Computed values

PET-OMat-S (machine-learned potential) predicts that Ge [Ia-3] has a ΔE (vs. P43212 phase) of -16.94 meV per atom.